First-principles data

| Compound | Space group | System | Functional | Remark | Result |
|---|---|---|---|---|---|
| single Ag impurity atom in a bond-switched amorphous SiO2 network at ordinary density | - | defect charge +1, ensemble average over cells | r2SCAN | the glass is a bond-switching model | Bader charge of Ag at the highest-energy point of the migration path 0.79 e; total magnetisation at the diffusion saddle point 0.0 Bohr magnetons; distance from Ag to its nearest atom at the transition state of migration 2.37 Å; network deformation energy of the glass in the activated state of the diffusion hop 0.36 eV |
| In-Ga-Zn oxide (amorphous, 5:1:6 metal atomic ratio) | - | O atom (bonded to 2 In and 1 Zn at 1.94 to 2.18 Å), melt-quench model no. 5, without defects | LAK on r2SCAN geometries | such values missed their lab check; a learned potential made the glass | ¹⁷O QCC (C_Q) 2.79 MHz |
| rutile titania | - | Rh substituting for Ti, N↑ − N↓ equivalent to 3 μB at q = +2 and 2 μB at q = +1 | HISS | depends on the cell's size; from an extrapolated curve; such values missed their lab check | E_rel (q = +2, from the q = +1 geometry) 1.38 eV; Huang-Rhys parameter for charge state +2, from the relaxed geometry of charge state +1 35 |
| non-crystalline Zr2Al2O7 | - | one Ar atom, energetically preferred site in one glass model, centered 2.5 Å from the nearest atom of the unperturbed network, closest approach Ar–O at 2.64 Å, guest at rest | r2SCAN+rVV10 | a learned potential made the glass | highest harmonic normal-mode frequency of the gas species with the glass network fixed 230 cm^-1; harmonic vibrational frequency of the guest's 2nd highest mode with the glass atoms frozen 190 cm^-1; guest harm. vib. freq. (3rd highest, glass fixed) 170 cm^-1 |
| CH3OH adsorbed on Ir(111) precovered with 1.9 acac per nm² | - | 1.61 nm² cell, acac: acetylacetonate | r2SCAN+rVV10//rev-vdW-DF2 | the same calculation in rev-vdW-DF2 missed its lab check on clean surfaces | adsorption energy (negative values indicate binding) -1.01 eV |
| gas-phase protonolysis TS for Ga(C2H5)2(CH3O) + CH3OH → Ga(C2H5)(CH3O)2 + C2H6 | - | on the singlet potential energy surface | ωB97X-D3(BJ) | - | modulus of the imaginary frequency ω‡ 1400 cm^-1; gallium–hydrogen interatomic distance for the additional bond joining the reactants 1.85 Å; Ga-H Mayer bond order (extra bond between the reactants) 0.13; Hirshfeld fragment charge (first reactant) 0.04 e |
| bcc W Σ13(510)[001] symmetric tilt GB with N solute | - | interstitial dopant, areal concentration 1.3×10¹⁸ m⁻² | LAK + Landauer transport | the same calculation in r2SCAN missed its lab check on pure metals' clean boundaries; may not be converged | impurity-induced excess boundary resistance (resistance × area) 0.215 fΩ m²; specific resistance 1.07 fΩ m²; mean reflection coefficient for electrons 45.5 %; specific Landauer conductance (per unit area) 0.4240 ×10¹⁵ S/m² |
| antipolar Pbca phase of ZrO2 with Sr and Nb substituted on 3.12% and 6.25% of the cation sites, respectively | - | σ = 0, single SQS configuration, Zr29Nb2SrO64 | LDA | not checked against measurements | E − E_Pca2_1 -14.3 meV per formula unit |
| BN | F-43m | C on N's site next to a vacancy of N, charge -1, spin 1/2, about Cs symmetry, nucleus: B with 2 N at 1.53 to 1.54 Å and 1 C at 1.56 Å, 2.53 Å from the atom with the most spin | PBEsol on HSE06 geometries | - | isotropic hyperfine parameter a for ¹¹B 75.6 MHz; dipolar hyperfine coupling T of ¹¹B (A∥ = a_iso + 2T) 8.58 MHz; nuclear quadrupole coupling constant of ¹¹B 2.17 MHz; site spin magnetisation (Voronoi-cell integration) 0.134 electrons |
| In-Ga-Zn oxide (amorphous, 1:3:6 metal atomic ratio) | - | O atom (neighbours Ga at 1.94 Å (which has 4 O), Zn at 1.96 Å (4 O), Zn at 1.97 Å (4 O), Zn at 2.01 Å (3 O); 2.57 Å from the defect) at an O vacancy (charge +2; the missing O was bonded to 4 Zn; nearest metals Zn at 2.4 Å, Zn at 2.8 Å, Zn at 3.0 Å, Zn at 3.1 Å and Ga at 3.6 Å), 1 eV line broadening, absolute energy scale set by the measured peak of ZnO | LAK with a full core hole on r2SCAN geometries | such values missed their lab check; a learned potential made the glass; includes a lasting rearrangement of the glass | O K-edge onset energy (σ = 0.25 Mb) 532.33 eV; center of mass of the O K-edge XAS spectrum between 528 and 548 eV 538.61 eV; energy of the 1st of 4 peaks in the oxygen K-edge X-ray absorption spectrum 533.9 eV; O K-edge XAS peak position (peak 2 of 4) 535.5 eV; O K-edge XAS peak energy E_peak (3rd of 4) 537.3 eV; E_peak (O K-edge XAS, peak 4 of 4) 543.8 eV |
| Si₂Ge≡Si• centre near the interface of SiO2 on Si0.5Ge0.5(001) pseudomorphically strained to Si | - | 0.8 Å into the Si0.5Ge0.5 from interface 2, total charge +1, reaction: Si-H + H on an anion → bare Si + H2 | HISS | one path at one site in one model; the H2 is bound to the site; the same calculation in HSE06 missed its lab check | activation energy for the reverse reaction, E_a,r 0.33 eV |
| interstitial H near the interface of amorphous La2O3 on amorphous HfO2 | - | 5.3 Å into the amorphous La2O3 from interface 2, bonded to 1 La + 1 O at charge +1, bonded to 3 La at charge -1 | TASK | one site in one model; shallow levels aren't counted; includes a wider rearrangement of the stack | equilibrium trap charge state with E_F at E_v of a-La2O3 1 e; charge state of lowest formation energy at the conduction band minimum of amorphous La2O3 -1 e |
| extra cobalt atom in amorphous SiO2 with an OH content of one group per six Si atoms | - | electron chemical potential at midgap | r2SCAN | not checked against measurements; the glass is a bond-switching model | energetically favored charge state 0.00 e |
| monoclinic indium gallium zinc oxide | P2/m, #10 | N substituting for O paired with Si substituting for Ga, ordered cations, at the O site with nearest neighbours 2 Ga + 2 Zn (d_avg = 2.03 Å), spin moment 1 μB in the +1 charge state and 0 μB in the 0 charge state | DD-r2SCAN | such values missed their lab check | emission FWHM at 0 K for hole capture in charge state 0 0.45 eV |
| orthorhombic molybdenum hemicarbide | Pbcn, #60 | vacancy-assisted Ti migration, substituting for Mo, with an Mo vacancy partner, cell setting a < c < b | RPBE on r2SCAN geometries | the same calculation in r2SCAN missed its lab check | Q at fixed vacancy concentration 2.59 eV |
| substrate-free alpha-Al2O3 film (R-3c corundum) with (10-10) orientation and 12 layers of cations | - | 2 oxygen per 62 Å² of each face exchanged for 2 chlorine apiece, indices for lattice parameters 4.8, 4.8 and 13.0 Å | r2SCAN+rVV10 | not checked against measurements | effective coordination number in cation layer 1 from the surface, averaged over both faces 4.2; effective coordination number in cation layer 2 from the surface, averaged over both faces 5.4; effective coordination number in cation layer 3 from the surface, averaged over both faces 5.6; effective coordination number in cation layer 4 from the surface, averaged over both faces 5.8; effective coordination number in cation layer 5 from the surface, averaged over both faces 5.8; effective coordination number in cation layer 6 from the surface, averaged over both faces 5.8 |
| wurtzite aluminium nitride | P63mc, #186 | B substituting for Al paired with Si substituting for Al, 0 charge state, S = 1/2, symmetry close to C1 | r2SCAN on HSE06 geometries | - | total spin population on the Al atoms 0.27 electrons; total spin population on the B atoms 0.48 electrons; total spin population on the N atoms 0.25 electrons; total spin population on the Si atoms 0.00 electrons |
| bilayer of GaSe-type GaInS2 (S-In-Ga-S from the bottom) on SnS2 midway between AbC AccA and AbC BaaB stacking | - | atomic planes listed from the bottom, A/B/C for anions, layers strained to share one in-plane unit cell | optB86b-vdW | not checked against measurements | energy relative to AbC AccA stacking 18.99 meV per unit cell; interlayer separation measured between the facing planes of atoms 3.118 Å; potential step ΔV (upper minus lower vacuum) 389.4 mV |
| Hf0.5Zr0.5O2 (polar orthorhombic Pca2₁) doped with La on 12.5% of the cation sublattice and charge-balanced by vacancies on 3.12% of O sites | - | (111) layer biaxially strained by +2%, one Hf14Zr14La4O62 quasirandom cell, no configurational averaging | r2SCAN+rVV10 | the polar phase is strongly distorted | d_polar, anion average, referenced to fluorite sites 0.212 Å; mean of the two in-plane normal stresses (positive in tension) 5.6 GPa |
| gas-phase reaction AlH(CH3)2 + CH3SH → AlH(CH3S)(CH3) + CH4 | - | - | transition-state theory with Eckart tunneling on r2SCAN-D4//ωB97X-D3(BJ) | the same calculation in ωB97M-V missed its lab check on rates | log₁₀ of the rate coefficient in cm³ molecule⁻¹ s⁻¹ at 100 °C in the high-pressure limit -13.6; log₁₀ of the rate coefficient in cm³ molecule⁻¹ s⁻¹ at 200 °C in the high-pressure limit -13.8; log₁₀ of the rate coefficient in cm³ molecule⁻¹ s⁻¹ at 300 °C in the high-pressure limit -13.8; log₁₀ of the rate coefficient in cm³ molecule⁻¹ s⁻¹ at 400 °C in the high-pressure limit -13.8 |
| wurtzite-type Al0.67Sc0.33N(0001) capacitor with Ti-terminated TiN(111) electrodes at zero bias | - | 8 cation planes thick, ordered alloy with zigzag chains of the rarer cation, rock-salt TiN strained to fit the film, abrupt single-domain model, with Hf in place of all the outermost cations at its top interface | r2SCAN+rVV10 | not checked against measurements; the electrode is strained by up to 5.6% | shift in the average of the top and bottom electron barriers on switching the polarization from down to up -0.60 eV; areal energy difference ΔE/A (polarised up minus polarised down) -0.82 J m⁻²; top-electrode voltage that equalises the energies of the two polarisation states (to first order) 0.37 V |
| BCl3 adsorbed on amorphous Si3N4 with 4.3 F and 4.3 NH per nm² | - | coverage 0.86 per nm², intact | r2SCAN+rVV10 | one small patch, and a learned potential made the glass; the surface is metastable, as it has a lower form | deformation energy of the substrate 0.60 eV; adsorbate deformation energy 1.30 eV; interaction term of the adsorption energy, with adsorbate and surface in their deformed geometries -2.93 eV; non-local van der Waals contribution to the adsorption energy -0.35 eV; ΔZPE_ads 0.03 eV; highest-frequency harmonic mode of the adsorbate 894 cm^-1 |
| amorphous Al2O3 on β-Ga2O3(-201) | - | O atom (bonded to 3 Ga at 1.86 to 1.96 Å; 3.0 Å from the defect's centre; 3.1 Å into the β-Ga2O3 from the interface) at an O vacancy (charge 0; 3.1 Å into the β-Ga2O3 from the interface) in a stack | r2SCAN ΔSCF on HSE06 geometries | atoms' shifts narrowly missed their lab check; one small model of the interface; the glass has partly ordered | O 1s chemical shift relative to the same atom in the absence of the defect -0.03 eV |
| gaseous SeS | - | name: selenium monosulfide | binary-encounter-Bethe (BEB) theory on G0W0 levels//ωB97X-D3(BJ) | not checked against measurements | total ionisation cross section σ_ion for 10 eV electrons 0.153 Å²; total ionisation cross section σ_ion for 12 eV electrons 0.719 Å²; total ionisation cross section σ_ion for 15 eV electrons 2.15 Å²; total ionisation cross section σ_ion for 20 eV electrons 4.19 Å²; total ionisation cross section σ_ion for 30 eV electrons 6.65 Å²; total ionisation cross section σ_ion for 50 eV electrons 8.11 Å² |